Calculated properties

When an O atom (bonded to 1 Ga and 3 Zn; 3.16 Å from the defect) at interstitial H (charge -1; as a hydroxyl; nearest metals Zn at 2.5 Å, Zn at 2.6 Å, In at 2.6 Å, In at 2.8 Å and Ga at 2.9 Å) in non-crystalline InGaZnO4 is calculated with r²SCAN (remark: not checked against measurements; a learned potential made the glass; metals trap two of the electrons, and in HSE06 such forms are almost never as stable as charge +1; includes a lasting rearrangement of the glass; without the cell's charged background, about 0.2 eV higher per unit of positive charge; with the core hole its sign may differ), the O 1s BE shift (initial state only) vs. mean O BE of the defect-free film is 0.38 eV and the initial-state O 1s core-level binding energy shift relative to the same atom in the defect-free structure is -0.40 eV.